Simulation summary

| Compound | Space group | System | Theory | Remark | ω_max(Γ) [cm^-1] |
|---|---|---|---|---|---|
| Ni₇Ta | Fm3̄m, cubic | - | EAM (force field) | without LO-TO splitting | 322 |
| Li₂SiO₃ | Cmc2₁, orthorhombic | uniaxial strain ∥ [010]: +1.2% | GGA-PBEsol | without LO-TO splitting | 1009 |
| AlCo₄W | F4̄3m, cubic | - | r²SCAN | doubtful; without LO-TO splitting | 406 |
| OsRbCsCl₄Br₂ | I4̄m2, tetragonal | - | GGA-PBEsol | without LO-TO splitting | 330 |
| Al₂In₄NSb₅ | Pm, monoclinic | - | MACE-MPA-0 (machine-learned potential) | without LO-TO splitting | 430 |
| GaAlAg₆Sr₄ | Fmm2, orthorhombic | - | PET-OMAD-S (machine-learned potential) | without LO-TO splitting | 264 |
| GaCsCl₃ | Fm3̄m, cubic | - | GGA-PBEsol | without LO-TO splitting | 255 |
| C₁₄H₉I | Pnma, orthorhombic | under 3 GPa pressure | rVV10 | without LO-TO splitting | 3148 |